Formula, Case, Functional, Remark, Result
unsupported (001) nanosheet comprising 6 cationic layers of orthorhombic Pca21-ZrO2, "polar axis along c, under -1.5% biaxial strain, clean surfaces labeled by the as-cut polarization", r²SCAN+rVV10, not checked against measurements, "in-plane stress along the cell's 4.99 Å edge (of the equally strained bulk crystal, positive if tensile) -7.12 GPa; in-plane stress perpendicular to the cell's 4.99 Å edge (of the equally strained bulk crystal, positive if tensile) -7.45 GPa; in-plane shear stress magnitude along the cell's 4.99 Å edge (of the equally strained bulk crystal) 0.03 GPa"
unsupported (010) nanosheet comprising 6 cationic layers of orthorhombic Pca21-Hf0.5Zr0.5O2, "bare slab strained biaxially to -1.5%, with c as the polar axis and Hf planes alternating with Zr planes", r²SCAN+rVV10, not checked against measurements, "in-plane stress along the cell's 4.99 Å edge (of the equally strained bulk crystal, positive if tensile) -6.36 GPa; in-plane stress perpendicular to the cell's 4.99 Å edge (of the equally strained bulk crystal, positive if tensile) -6.54 GPa; in-plane shear stress magnitude along the cell's 4.99 Å edge (of the equally strained bulk crystal) 0.02 GPa; surface stress along the cell's 4.99 Å edge (positive if tensile) -1.44 N/m; surface stress perpendicular to the cell's 4.99 Å edge (positive if tensile) 1.72 N/m; magnitude of the shear surface stress along the cell's 4.99 Å edge 0.10 N/m"